Calculations on a (010)-oriented surface of monoclinic LiSbS [#11] (19.6 Å thin film) with N12 yield a workfunction of 3.90 eV.
With r2SCAN+D3(BJ), we obtain for a (100)-oriented surface of tetragonal In2ScY2 [#127] (11.7 Å thin film) a workfunction of 3.36 eV.
With vdW-DF3-opt1, we obtain for orthorhombic W3TaS4Se4 [#44] an electronic density of states near the Fermi level (within about 0.4 eV) of 0.290 states/eV per atom.
With HSE12s, we obtain for a sheet of At2Br (remark: doubtful: it relaxed to a cell whose proportions differ from the given one's by over 8%) an ionization energy of 6.77 eV.